amorphous InGaZnO4, O atom (neighbours Ga at 1.89 Å (which has 5 O), Zn at 2.11 Å (5 O), In at 2.14 Å (5 O), In at 2.29 Å (5 O); 2.58 Å from the defect) at an O vacancy holding one H (charge +1; as H on metal; the missing O was bonded to 3 In and 1 Zn; nearest metals Zn at 1.8 Å, In at 2.2 Å, In at 2.3 Å, In at 2.5 Å and Zn at 3.0 Å); r2SCAN meta-GGA (remark: not checked against measurements; a learned potential made the glass; without the cell's charged background, about 0.2 eV higher per unit of positive charge; with the core hole its sign may differ); O 1s XPS binding energy shift (initial-state approximation) referenced to the mean of all O sites in the defect-free film 0.41 eV; initial-state contribution to the O 1s binding energy shift, referenced to the same atom with no defect present 0.48 eV
quartz (SiO$_{2}$) [P3$_{2}$21, trigonal], complex formed by a C-for-Si substitution and a N-for-O substitution, charge -1, C1 symmetry, local vibrational mode: the 2nd highest of 4, in a phonon gap; r2SCAN meta-GGA (remark: its lab check passed, but had no case like this; the structure may be metastable in r2SCAN); harmonic wavenumber shift Δν for ¹⁵N-for-¹⁴N substitution at the defect's nitrogen atom -5.4 cm^-1; harmonic isotopic shift Δν relative to ¹²C on ¹³C labeling of the defect's C atom -13.8 cm^-1; isotopic shift Δν in the harmonic approximation (³⁰Si relative to ²⁸Si at a site 1.63 Å from the N of the defect) -5.9 cm^-1
Si(100)-(2×1) slab fully H-capped at the dimers, one H per dimer atom, etch step (*Si)SiH3 + *Si-H → *Si-*Si + SiH4(g), where the two that stay were already bonded before the step (SiH4 leaving, with a neighbour's H; once the site has reacted with 2 H2), A = 1.18 nm² per surface cell; HSE06-D3(BJ)//r2SCAN+rVV10 with a ωB97M-V cluster correction (remark: r2SCAN+rVV10 missed its lab check on barriers; a lower path may exist); activation energy 2.10 eV; energy barrier of the back reaction from the adsorbed products 0.40 eV
NH$_{3}$(a) + I(a) → NH$_{2}$(a) + HI(a) on Al$_{3}$Ta(110) (Al-terminated); r2SCAN+rVV10//rev-vdW-DF2 (remark: the same calculation in rev-vdW-DF2 missed its lab check; a lower minimum lies just before the saddle); E$_{TS}$ − E$_{IS}$, with the reactants adsorbed separately as the initial state 1.53 eV
a single Ti adatom on bare TiN(100); r2SCAN+rVV10 (remark: this method missed its lab check on metal adatoms; the program warned about an electronic state); adatom binding energy relative to the free atom (negative = bound) -2.718 eV
pristine Ru(0001), reaction Ta(NtBu)(NMe2)3 → C10H26N4Ta* + H* (by C-H scission; Ta(NtBu)(NMe2)3 = (tert-butylimido)tris(dimethylamido)tantalum), slab cell with a surface area of 1.01 nm²; optB88-vdW//r2SCAN+rVV10 (remark: r2SCAN+rVV10 missed its lab check on barriers; crowded by its periodic images); activation energy from the adsorbed state 0.66 eV; E$_{TS}$ − E(separated reactants) -2.67 eV
a free-standing (001) film of 6 cation layers cut from antipolar orthorhombic (Pbca) ZrO2, indexed on a 10.1 × 5.3 × 5.1 Å cell, with 2 H2O taken up on each face per 53 Å² cell; one-shot HSE06 on r2SCAN+rVV10 orbitals and geometries (remark: the same calculation in r2SCAN+rVV10 missed its lab check); γ$_{surf}$ (mean of both faces, relative to the crystal and free H2O at 0 K) 0.43 J m⁻²; energy of adsorption on the initially bare film, per H$_{2}$O (negative when energetically favoured) -2.056 eV
scission of surface-bound Mo(CH$_{3}$)I$_{3}$ into surface-bound MoI$_{3}$ and CH$_{3}$ on Mo(110); rev-vdW-DF2 (remark: this method puts whole depositions too far uphill; a bond is so stretched that an adsorbate may be little more than its pieces); reaction energy relative to isolated adsorbed species, without coadsorbate interactions -0.51 eV
monoclinic HfO2 [P21/c], Br on O's site, on the O site with 3 Hf neighbours at a mean 2.08 Å, net spin 0 μB at charge +1 and 1 μB at charge 0; DD-r2SCAN (remark: from an extrapolated curve; such barriers missed their lab check, and real ones can be far lower); ΔE$_{b}$ for electron capture, q = +1 (classical, from potential energy curves along the configuration coordinate) 0.00 eV; nonradiative electron capture barrier in the Marcus approximation, charge state +1 before capture 0.00 eV
β-Si3N4 [P63/m], Ge on N's site, on the N site with 3 Si neighbours at a mean 1.74 Å, net spin 0 μB at charge +3 and 1 μB at charge +2, in a metastable form at charge +2; r2SCAN meta-GGA (remark: it has rearranged away from the named sites; one charge is never the lowest (negative U); such values missed their lab check); luminescence band width at 0 K for capture of an electron by the defect with charge +3 0.50 eV
NH$_{2}$ adsorbate on Cu(111); optB88-vdW//rev-vdW-DF2 (remark: the same calculation in rev-vdW-DF2 missed its lab check); formation energy w.r.t. NH$_{3}$(g) + H$_{2}$(g) 0.05 eV
dissociation of adsorbed SiClF$_{3}$ into adsorbed SiClF$_{2}$ and an adsorbed F atom on Si-terminated MnP-type RhSi(011) (axes b < a < c); RPBE//rev-vdW-DF2 (remark: the reactant is unbound in this method, so this means little); reaction barrier measured from the adsorbed reactant 1.06 eV